Calculated properties

DFT-r2SCAN predicts that orthorhombic Zr₄CN₃ (space group Amm2, No. 38) (lattice parameters set to Nb₄CN₃ values) has a density of states N(E) averaged over approximately EF ± 0.2 eV of 0.545 states/eV per atom. SOGGA11 predicts that tetragonal PtMgSrGe₂ (space group I4̄m2, No. 119) has a density of states N(E) averaged over approximately EF ± 0.2 eV of 0.363 states/eV per atom.